Simulation summary

Formula & Symmetry & System & Theory & Result \\
\hline
PtAg & - & slab model of the (10$\bar{1}$1) surface, film thickness ca. 9 Å, Miller–Bravais indices {20-21} in the hexagonal parent, Au substitution at the outermost Ag positions & DFT (LDA) & D(E) averaged from about 0.2 eV below to about 0.2 eV above E$_F$ 0.858 states/eV per atom \\
TaW$_3$ & Immm, no. 71 & (010)-oriented surface, 9.0 Å slab & optB86b-vdW & D(E) averaged from about 0.2 eV below to about 0.2 eV above E$_F$ 0.681 states/eV per atom \\
TaCo8 & I4/mmm & neutral Co vacancy (next to 11 Co and 1 Ta), 27-atom cell & r²SCAN+rVV10 & D(E) averaged from about 0.4 eV below to about 0.4 eV above E$_F$ 0.868 states/eV per atom; spin polarization ratio near the Fermi energy -55.18 %; net magnetic moment of the simulation cell (spin only) 34.79 μ_B; highest spin moment of any atom 1.795 μ_B \\
RhCo & P2/m, no. 10 & (001)-oriented surface, 6.3 Å slab & PET-OMat-S (machine-learned potential) & E$_{surf}$ 1.89 J/m^2 \\